Simulation summary

Q: What does r2SCAN meta-GGA give for Ga2AlN3 in P3m1, #156?
A: The volume is 11.1 Å³ per atom.

Task: estimate the r2SCAN meta-GGA result for Ta2AlCN2 in Pm, #6.
Answer: volume 11.2 Å³ per atom

Task: estimate the MACE-MPA-0 (machine-learned potential) result for La2YAl3O9 in Cmmm, #65 (biaxial ε_∥ = +0.8%, (001) plane).
Answer: volume 10.9 Å³ per atom

Q: What does MACE-MPA-0 (machine-learned potential) give for Hf4CNS2 in P312?
A: The volume is 14.7 Å³ per atom.

Q: What does MACE-MPA-0+D3(BJ) (machine-learned potential) give for Mg7ZnO8 in P2/m, #10 (biaxial ε_∥ = +3%, (010) plane)?
A: The volume is 9.8 Å³ per atom.

Task: estimate the PET-MAD-S 1.6 (machine-learned potential) result for In4Sb3N in P-43m, #215.
Answer: volume 28.9 Å³ per atom

Task: estimate the MACE-MPA-0 (machine-learned potential) result for Co2CrFe3O8 in R-3m, #166 (biaxial ε_∥ = +1.5%, (0001) plane).
Answer: volume 11.4 Å³ per atom

Task: estimate the CHGNet 0.3.0 (machine-learned potential) result for Ca3In in Fm-3m, #225.
Answer: volume 32.3 Å³ per atom

Q: What does r2SCAN meta-GGA give for TaSiC2 in Pm (-2.25% uniaxial strain along [001])?
A: The volume is 12.2 Å³ per atom.

Q: What does GGA-PBE give for LaRu2P2 in I4/mmm, #139 (biaxial ε_∥ = -1.2%, (110) plane)?
A: The volume is 17.5 Å³ per atom.

Task: estimate the GGA-PBEsol result for Ta3NbO10 in Amm2, #38 (+1% uniaxial deformation along [100]).
Answer: volume 17.4 Å³ per atom

Q: What does r2SCAN meta-GGA give for GeSi3O8 in P3, #143?
A: The volume is 16.1 Å³ per atom.